Q: What does dielectric-dependent r²SCAN hybrid on r²SCAN geometries give for Al substituting for Si at the 30° Shockley partial in elemental silicon (Fd-3m, no. 227) (Burgers vector 1/6⟨112⟩, line along ⟨110⟩, glide plane (111), core structure: glide set, with its core atoms paired along the line, one defect per 15.4 Å of line) (remark: the same calculation in r2SCAN missed its lab check)?
A: The defect–dislocation binding energy for q = -1, positive for attraction is 0.35 eV.